rev-vdW-DF2 predicts that solid C6H18Cl2NSbSi2 (SMILES C[Si](C)(C)[N]([Sb]([Cl])[Cl])[Si](C)(C)C) (P-1 molecular crystal with 4 formula units in the primitive unit cell) has a density ρ of 1.683 g cm⁻³.

r2SCAN on HSE06 geometries gives Rh_Ti in rutile titanium dioxide (charge +2, spin 3/2, about C2 symmetry, nucleus: Rh with 6 O at 1.82 to 1.97 Å, part of the defect and with the most spin) (remark: transition-metal guests' couplings missed their lab check; the ground state is unsure; the orbital term is left out, and may be large) a ¹⁰³Rh isotropic hyperfine parameter a of 27.2 MHz and an anisotropic ¹⁰³Rh hyperfine constant b (A∥ = a + 2b) of 1.02 MHz.